crystalline IrTc on amorphous ZrO2 with 7 O/nm² between them / r2SCAN (remark: a learned potential made the glass; this method failed its lab check) / metal gate effective work function: 5.391 eV
GaAs₀.₁₈₇₅Sb₀.₈₁₂₅/In₀.₆₈₇₅Ga₀.₃₁₂₅As heterojunction on a (001) InP substrate / HSE06 + SOC / CBO (In₀.₆₈₇₅Ga₀.₃₁₂₅As relative to GaAs₀.₁₈₇₅Sb₀.₈₁₂₅): -0.768 eV / VBO (GaAs₀.₁₈₇₅Sb₀.₈₁₂₅ relative to In₀.₆₈₇₅Ga₀.₃₁₂₅As): 0.616 eV / calculated band gap of GaAs₀.₁₈₇₅Sb₀.₈₁₂₅: 0.630 eV / calculated band gap of In₀.₆₈₇₅Ga₀.₃₁₂₅As: 0.477 eV